hybrid DFT (HSE06) run on Cu3Co3Se8 (R-3m) finished: calculated band-gap energy = 0.00 eV